compound & space group & system & functional & remark & result \\
\hline
Ca4GaSb & P4/mmm & neutral Ga-on-Sb antisite, 24-atom cell & HSE & - & density of states within about 0.4 eV of the Fermi energy 0.516 states/eV per atom \\
(10$\bar{1}$1)-oriented Al$_7$La$_6$ surface & R$\bar{3}$m, No. 166 & 5.0 Å thick film & HSE & - & work function Φ 2.69 eV \\
(10$\bar{1}$0)-oriented AlIrLa surface & P$\bar{6}$2m, No. 189 & 18.3 Å thick film & PET-OMat-S (machine-learned potential) & - & surface formation energy 0.99 J/m^2 \\
Mg$_3$Ga & Pm$\bar{3}$m, No. 221 & - & r²SCAN & - & density of states within about 0.4 eV of the Fermi energy 0.394 states/eV per atom \\
Hf4ZrC2N3 & C2/m & - & GGA-PBEsol & - & ΔH$_f$ -1.58 eV atom⁻¹ \\
(100)-oriented americium(III) oxychloride surface & P4/nmm, No. 129 & 3.9 Å thick film & HSE & doubtful & calculated E$_g$ 2.53 eV \\
Al$_5$NiCo$_2$Ru$_2$ & Amm2, No. 38 & - & HSE12s & - & calculated E$_g$ 0.00 eV \\
digallium tetraiodide & C2/m, No. 12 & point defect Ge$_{\mathrm{Ga}}$, sublattice concentration 1/8 & rVV10 & - & unit cell dimension a 10.64 Å; lattice parameter b 8.504 Å; c lattice constant 5.490 Å; ⟨d⟩ from the doped site to its 4 NNs 2.752 Å; ΔV$_{atom}$/V$_{atom}$ 0.585 % \\
CuPt$_4$CoW$_2$ & Pmmm, No. 47 & point defect Cd$_{\mathrm{Cu}}$, sublattice concentration 1/4 & r²SCAN & - & density of states within about 0.4 eV of the Fermi energy 0.982 states/eV per atom; total spin magnetic moment of the cell 0.006 μ_B; highest spin moment of any atom 1.992 μ_B \\
Cs$_4$O$_6$SSe & P3m1, no. 156 & - & HSE & - & ρ$_{calc}$ 4.119 g/cm^3; average nearest-neighbor distance 2.134 Å; unit cell dimension a 6.575 Å; c lattice constant 7.955 Å; average nearest-neighbor distance around S (CN = 3) 1.520 Å; average nearest-neighbor distance around Se (CN = 3) 1.690 Å \\
PbFAt & P4/nmm, No. 129 & freestanding sheet, 2L & MGGAC & - & electron affinity (EA) 4.12 eV \\
Au$_2$Sr$_4$N & I4/mmm, No. 139 & point defect V$_{\mathrm{N}}$[0], 35-atom simulation cell & rev-vdW-DF2 & - & density of states within about 0.4 eV of the Fermi energy 0.503 states/eV per atom \\
Ca2AsI & R-3m & (11-20) surface, 4.3 Å film & HSE & - & surface formation energy 0.58 J/m^2 \\
rock-salt LaSe & Fm-3m & - & rev-vdW-DF2 & - & density of states within about 0.4 eV of the Fermi energy 0.598 states/eV per atom \\
NbSn2S6 & R-3 & - & r2SCAN+D3(BJ) & - & density of states within about 0.4 eV of the Fermi energy 0.240 states/eV per atom \\
(110)-oriented GaCr$_4$ surface & I4/m, No. 87 & 9.0 Å thick film & GGA-PBEsol & - & work function Φ 3.98 eV \\
(001)-oriented thallium(I) astatide surface & Fm$\bar{3}$m, No. 225 & 14.0 Å thick film & PET-MAD-S 1.6 (machine-learned potential) & - & surface formation energy 0.05 J/m^2 \\
Al$_3$NiMg$_2$ & P6$_3$/mmc, No. 194 & point defect V$_{\mathrm{Al}}$[0], 36-atom simulation cell & PBEsol+DMFT & - & max. long-lived d moment (PM state) 0.029 μ_B; max. instantaneous d moment 0.940 μ_B \\
CuAuNi$_2$ & I$\bar{4}$m2, No. 119 & - & GGA-PBEsol & - & ΔH$_f$ 0.05 eV atom⁻¹ \\
NbZrGe$_2$Sb$_2$ & P4mm, No. 99 & point defect Nb$_{\mathrm{Zr}}$[0], 24-atom simulation cell & OFR2 & - & density of states within about 0.4 eV of the Fermi energy 0.311 states/eV per atom \\
PtVHf$_2$Se$_6$Te$_2$ & Pm, No. 6 & - & mTASK & - & calculated E$_g$ 0.00 eV \\
NiMnSrAs$_2$ & I$\bar{4}$m2, No. 119 & - & DFT-LDA & doubtful: it includes the strain energy of another functional's geometry & ΔH$_f$ -0.61 eV atom⁻¹ \\
(100)-oriented silver antimony disulfide surface & Pnma, No. 62 & 6.2 Å thick film & GGA-PBEsol & - & IP 5.48 eV \\
WZr$_2$Hf$_2$C$_5$ & R3m, No. 160 & point defect Mo$_{\mathrm{Hf}}$ (site 2 of 2), sublattice concentration 1/6 & r²SCAN & doubtful: the cells may differ in a second way, such as a distortion that only some of them made, so their differences needn't come from the stated change & ΔE$_{sub}$ 2.26 eV \\
Cu$_3$PdLa$_2$As$_4$ & P$\bar{4}$m2, No. 115 & point defect Cu$_{\mathrm{La}}$[0], vs. pure elements, 30 atoms/cell & GGA-PBEsol & - & formation energy E$_f$ 4.73 eV \\
Ni$_2$Y$_2$O$_7$ & Fd$\bar{3}$m, No. 227 & - & r²SCAN & - & unit cell dimension a 9.808 Å \\
Ca4Se3 & R-3m & (11-20) surface, 10.3 Å film & r²SCAN & - & surface formation energy 0.79 J/m^2 \\
YHfP2 & - & (11-20) film, about 8 Å thick (on the ordered crystal's own axes), with Lu for the outermost Y & GGA-PBEsol & - & calculated E$_g$ 0.00 eV \\
iron(III) titanate & C2/c, No. 15 & point defect Ni$_{\mathrm{Fe}}$, sublattice concentration 1/8 & optB88-vdW & doubtful: it includes the strain energy of another functional's geometry & ΔE$_{sub}$ 1.75 eV \\
Ni$_4$Zr$_3$SiGe$_3$ & Imm2, No. 44 & - & SG4 & - & density of states within about 0.4 eV of the Fermi energy 0.451 states/eV per atom; ΔE$_{mix}$ vs. Immm Zr$_3$Ni$_4$Ge$_4$ and Immm Zr$_3$Ni$_4$Si$_4$ 12.33 meV/atom \\
Cu$_2$CeLiP$_2$ & P$\bar{3}$m1, No. 164 & - & PBEsol+SOC & - & density of states within about 0.2 eV of the Fermi energy 1.260 states/eV per atom; highest spin moment of any atom 0.604 μ_B; maximum on-site orbital magnetic moment (absolute value) 0.414 μ_B \\
AlNb$_2$C MAX phase & P6$_3$/mmc, No. 194 & point defect Cd$_{\mathrm{Al}}$, 25% Cd substitution & GGA-PBEsol & - & density of states within about 0.4 eV of the Fermi energy 0.406 states/eV per atom \\